DFT results

La3IrAl3Si2 (P-62m) by r²SCAN -> mean imaginary part of the interband dielectric function from 800 to 2500 nm 16
Sr2ScPd3Sb4 (P-4m2) by r²SCAN -> mean imaginary part of the interband dielectric function from 800 to 2500 nm 12
ZrRh2Zn (P4/mmm) by r²SCAN -> mean imaginary part of the interband dielectric function from 800 to 2500 nm 31
La6Ge2Se3S (C2/m) by r²SCAN+rVV10 -> mean imaginary part of the interband dielectric function from 800 to 2500 nm 5.2
Tc2Ru5Ir (Amm2) by r²SCAN -> mean imaginary part of the interband dielectric function from 800 to 2500 nm 63
VMn6Ge (P4/mmm) by r²SCAN -> mean imaginary part of the interband dielectric function from 800 to 2500 nm 24
Mn2RhCu (Pmm2) by r²SCAN -> mean imaginary part of the interband dielectric function from 800 to 2500 nm 36
Mo12Al3Si (Pmmm) by r²SCAN -> mean imaginary part of the interband dielectric function from 800 to 2500 nm 48
Pd15Cu4Au (P4/mmm) by r²SCAN -> mean imaginary part of the interband dielectric function from 800 to 2500 nm 36
LaZnSn (P-6m2) by r²SCAN -> mean imaginary part of the interband dielectric function from 800 to 2500 nm 22
Ca2Al3Ge (Pmm2) by r²SCAN -> mean imaginary part of the interband dielectric function from 800 to 2500 nm 9.1
LaAu3Al7 (R-3c) by r²SCAN -> mean imaginary part of the interband dielectric function from 800 to 2500 nm 28
Ru2GeSi (P4/mmm) by r²SCAN -> mean imaginary part of the interband dielectric function from 800 to 2500 nm 13
Ti3MoB4 (Pm) by r²SCAN -> mean imaginary part of the interband dielectric function from 800 to 2500 nm 28
Hf2RhSi2 (P4/mbm) by r²SCAN -> mean imaginary part of the interband dielectric function from 800 to 2500 nm 17
Pd4GeSi3 (Pm) by r²SCAN -> mean imaginary part of the interband dielectric function from 800 to 2500 nm 21
Ca2IrGe2 (P4/mbm) by r²SCAN -> mean imaginary part of the interband dielectric function from 800 to 2500 nm 14
Sc4Ga2O (I4/mmm) by r²SCAN -> mean imaginary part of the interband dielectric function from 800 to 2500 nm 32
LaIrIn2Bi (P4/mmm) by r²SCAN+rVV10 -> mean imaginary part of the interband dielectric function from 800 to 2500 nm 16
ScNiB4 (Pbam) by r²SCAN -> mean imaginary part of the interband dielectric function from 800 to 2500 nm 30
YMoN2 (Pnma) by r²SCAN -> mean imaginary part of the interband dielectric function from 800 to 2500 nm 12
MgPd2Au5 (Pbam) by r²SCAN -> mean imaginary part of the interband dielectric function from 800 to 2500 nm 45
Sc4Sb2N (I4/mmm) by r²SCAN -> mean imaginary part of the interband dielectric function from 800 to 2500 nm 25
Zr5Ir6In (Immm) by r²SCAN -> mean imaginary part of the interband dielectric function from 800 to 2500 nm 34
Ir6Zn5Sn (Immm) by r²SCAN -> mean imaginary part of the interband dielectric function from 800 to 2500 nm 14
NiCu2Au4 (I4/mmm) by r²SCAN -> mean imaginary part of the interband dielectric function from 800 to 2500 nm 35
Ti4ZnBi (Cmmm) by r²SCAN -> mean imaginary part of the interband dielectric function from 800 to 2500 nm 29
Mg5WIr6 (Immm) by r²SCAN -> mean imaginary part of the interband dielectric function from 800 to 2500 nm 26
Sc2CoGe3 (Cm) by r²SCAN -> mean imaginary part of the interband dielectric function from 800 to 2500 nm 41
NdPdSn (Pnma) by r²SCAN -> mean imaginary part of the interband dielectric function from 800 to 2500 nm 22
SrCa2LaAg4 (R-3m) by r²SCAN -> mean imaginary part of the interband dielectric function from 800 to 2500 nm 23
Zr4AlSnN2 (P-6m2) by r²SCAN -> mean imaginary part of the interband dielectric function from 800 to 2500 nm 31